bcc Mo Σ11 (113)[1-10] symmetric tilt grain boundary containing B, one impurity atom per 0.99 nm²
functional: DFT (PBEsol)
remark: the same calculation in r2SCAN missed its lab check
segregation energy at the most stable site, relative to an interstitial site in bulk Mo (negative = favorable segregation): -3.74 eV

nitrogen at the coincidence-lattice interface of molybdenum (110) with the tantalum-terminated (0001) face of WC-type TaN, preferred interstitial site, one solute in every 1.05 nm², 15:14 surface cells coincident, 0.4° twist, TaN lattice strained by 1.4% and -0.7%
functional: r2SCAN meta-GGA
remark: not checked against measurements; an idealized interface, with no sites tried inside the TaN
energy change on moving the solute from an interstitial site in bulk Mo to the segregation site: -2.42 eV